Computed values

We ran PBEsol on HSE06 geometries on the (Al_Zr–Al_Zr) defect complex in ordered Hf0.5Zr0.5O2 (space group Pc, monoclinic) (polar orthorhombic phase, Hf and Zr in alternate (001) planes, charge -1, spin 1/2, about C1 symmetry, nucleus: O with 1 Al at 1.86 Å, 1 Hf at 2.14 Å and 1 Zr at 2.29 Å, 2.85 Å from the atom with the most spin) (remark: this charge is never the stable one) and found that its isotropic ¹⁷O hyperfine coupling a is -5.04 MHz, its axial ¹⁷O hyperfine coupling b (A∥ = a + 2b) is -8.90 MHz, its quadrupole coupling eQVzz/h of ¹⁷O is 2.14 MHz and its net spin on the atom (in its Voronoi cell) is 0.056 electrons.
We ran RPBE//rev-vdW-DF2 on SiH3SiHSiH3 adsorbed on Si-terminated PtSi(011) (axes b < a < c) with 15.8 Si per nm² adsorbed beforehand (1.58 nm² cell) (remark: the same calculation in rev-vdW-DF2 missed its lab check on clean surfaces; the surface itself rearranges; the layer rearranges into a lower form than its reference; the search may have missed a lower arrangement of the layer) and found that its formation energy (against SiH4(g) and H2(g)) is -0.23 eV and its change in adsorption energy from the clean surface (positive if weaker) is 0.13 eV.